Computed values

## B1 magnesium oxide, pair made of a N dopant on an O site and a Ga dopant on a Mg site, -1 charge state, total spin 1/2, approximate point group C_4v
r2SCAN on HSE06 geometries results
remark: this charge is never the stable one
sum of Ga atomic spin populations: 0.40 electrons
sum of Mg atomic spin populations: 0.10 electrons
sum of N atomic spin populations: 0.07 electrons
sum of O atomic spin populations: 0.43 electrons